Simulation summary

Crystal	System	Functional	Wiberg bond order (WBO) of the tin–oxygen bond to the leaving group	Intrinsic atomic orbital (IAO) charge on the Sn center [e]	IAO charge on the leaving O [e]	Sn-F Wiberg bond order (forming bond)
first transition state in the aqueous cleavage of the Sn-O bond of SnF3-OSi(OH)3 (a cluster model of a silicate of Sn) by HF2⁻	3 further explicit waters, etchant at 1 mol/L, a path on which the metal first binds the new group; at this point: Sn-F forms	ωB97M-V/SMD//B3LYP-D4	0.58	2.08	-1.03	0.15